compound & symmetry & case & theory & remark & electron work function [eV] \\
\hline
monoclinic Pt$_2$Se$_3$Te & P2$_1$/m & 2D form, 3-layer-thick film & HSE06+D3(BJ) & doubtful: this k-mesh is coarse for a metal & 4.96 \\
EuAl2Ge2 & P-3m1 & (11-20) surface, 6.3 Å film & HSE12 & - & 3.91 \\